DFT results

[r2SCAN+D3(BJ)] triclinic C₁₀H₁₀Cl₂HgN₆O₂ in P1̄, under 4.5 GPa pressure: d_max from H to its first coordination shell = 1.081 angstrom, ΔV/V_0 = -15.45 %
[HSE06+D3] monoclinic C₇H₃F₂N in P2₁/m, under 6 GPa pressure: d_max from H to its first coordination shell = 1.075 angstrom, ΔV/V_0 = -22.22 %
[r2SCAN+D3(BJ)] monoclinic C₆H₁₄O₅ in C2, under 1.5 GPa pressure: d_max from H to its first coordination shell = 1.100 angstrom, ΔV/V_0 = -6.549 %
[HSE06+D3] triclinic C₆H₈N₁₀O₁₀ in P1̄, biaxially strained by +0.8% in the (010) plane: d_max from H to its first coordination shell = 1.028 angstrom, relative change in the (010) interplanar spacing = -0.515 %
[r2SCAN+D3(BJ)] monoclinic C₈H₁₈N₂Te₄ in C2/m, biaxially strained by +1.5% in the (100) plane: d_max from H to its first coordination shell = 1.096 angstrom
[HSE06+D3] triclinic C₁₄H₄Br₁₀ in P1̄, under 2 GPa pressure: d_max from H to its first coordination shell = 1.090 angstrom, ΔV/V_0 = -13.91 %
[PBEsol] monoclinic KH₂PO₃S in Cm, biaxially strained by +1% in the (001) plane: d_max from H to its first coordination shell = 1.056 angstrom, relative change in the (001) interplanar spacing = -0.514 %
[rVV10] triclinic C₅₂H₄₆O₄ in P1̄, under 1 GPa pressure: d_max from H to its first coordination shell = 1.105 angstrom, ΔV/V_0 = -5.650 %
[r2SCAN+D3(BJ)] triclinic C₂₀H₂₀F₆O₄PS₁₂ in P1̄, -0.75% [010] uniaxial strain: d_max from H to its first coordination shell = 1.096 angstrom
[r2SCAN+D3(BJ)] C4H9NO4Se in Pc, +0.8% biaxial strain in the (001) plane: d_max from H to its first coordination shell = 1.092 angstrom, relative change in the (001) interplanar spacing = -0.836 %
[r²SCAN] CsH5P2O8 in P-1: d_max from H to its first coordination shell = 1.051 angstrom
[HSE06+D3] monoclinic C₈H₄N₂ in P2₁/c, under 4.5 GPa pressure: d_max from H to its first coordination shell = 1.078 angstrom, ΔV/V_0 = -19.05 %
[HSE06+D3] triclinic C₁₆H₈F₆O₆S₂ in P1̄, under 0.5 GPa pressure: d_max from H to its first coordination shell = 1.081 angstrom, ΔV/V_0 = -3.797 %
[r2SCAN+D3(BJ)] triclinic C₈H₆I₄ in P1̄, under 3 GPa pressure: d_max from H to its first coordination shell = 1.084 angstrom, ΔV/V_0 = -14.82 %
[r2SCAN+D3(BJ)] triclinic C₁₀H₂₀MgO₁₂ in P1̄, under 1 GPa pressure: d_max from H to its first coordination shell = 1.095 angstrom, ΔV/V_0 = -4.227 %
[HSE06+D3] C3H3N7O3 in P-1, -1.6% biaxial strain in the (100) plane: d_max from H to its first coordination shell = 1.090 angstrom, relative change in the (100) interplanar spacing = 0.855 %
[HSE06+D3] triclinic C₅H₁₀N₁₀O₂ in P1̄: d_max from H to its first coordination shell = 1.093 angstrom
[r2SCAN+D3(BJ)] monoclinic C₆H₈As₂ in P2₁/c, under 4 GPa pressure: d_max from H to its first coordination shell = 1.091 angstrom, ΔV/V_0 = -17.12 %
[r2SCAN+rVV10] monoclinic Sn₄H₈N₂S₂ in C2/c, biaxially strained by -2% in the (001) plane: d_max from H to its first coordination shell = 1.721 angstrom, relative change in the (001) interplanar spacing = 0.840 %
[HSE06+D3] triclinic C₁₂H₁₂Br₂Cl₂CuN₂ in P1̄, biaxially strained by +3% in the (001) plane: d_max from H to its first coordination shell = 1.093 angstrom
[HSE06+D3] triclinic C₇H₃ClN₂O₂ in P1̄: d_max from H to its first coordination shell = 1.084 angstrom
[r2SCAN+D3(BJ)] C4H11NO2Te in Pmn21, at 1.5 GPa: d_max from H to its first coordination shell = 1.095 angstrom, ΔV/V_0 = -9.851 %
[r2SCAN+rVV10] monoclinic C₆H₁₄N₈NiO₂ in P2₁/c: d_max from H to its first coordination shell = 1.095 angstrom
[r2SCAN+D3(BJ)] C2H6Br5SeTa in Cmc21, +1.6% biaxial strain in the (100) plane: d_max from H to its first coordination shell = 1.088 angstrom, relative change in the (100) interplanar spacing = -0.578 %
[HSE06+D3] triclinic C₃H₇PO₂ in P1̄, under 3 GPa pressure: d_max from H to its first coordination shell = 1.407 angstrom, ΔV/V_0 = -19.46 %
[r2SCAN+D3(BJ)] monoclinic C₄H₉N₇ in P2₁/m, under 2 GPa pressure: d_max from H to its first coordination shell = 1.079 angstrom, ΔV/V_0 = -9.652 %
[HSE06+D3] C8H8N4O2 in P21/c, at 1 GPa: d_max from H to its first coordination shell = 1.093 angstrom, ΔV/V_0 = -5.329 %
[HSE06+D3] triclinic C₂₄H₁₈N₆ in P1̄: d_max from H to its first coordination shell = 1.092 angstrom
[r2SCAN+D3(BJ)] monoclinic C₈H₁₈N₄O₆ in P2₁/c, under 0.5 GPa pressure: d_max from H to its first coordination shell = 1.093 angstrom, ΔV/V_0 = -3.132 %
[r2SCAN+D3(BJ)] C2H8FN4O4P in Cc, at 4.5 GPa: d_max from H to its first coordination shell = 1.029 angstrom, ΔV/V_0 = -14.66 %
[HSE06+D3] monoclinic C₄H₁₂Ag₂N₄O₈Pt in P2₁/c, under 1.5 GPa pressure: d_max from H to its first coordination shell = 1.019 angstrom, ΔV/V_0 = -7.609 %
[HSE06+D3] monoclinic C₄H₄N₈ in P2₁/c, under 1 GPa pressure: d_max from H to its first coordination shell = 1.076 angstrom, ΔV/V_0 = -6.141 %